First-principles data

Crystal & Symmetry & Case & Method & WF [eV] \\
\hline
tetragonal SrNi$_2$B$_2$C (110) & I4/mmm & no spin & r²SCAN & 3.33 \\
hexagonal YCo$_5$ (11-21) & P6/mmm & - & r²SCAN & 4.05 \\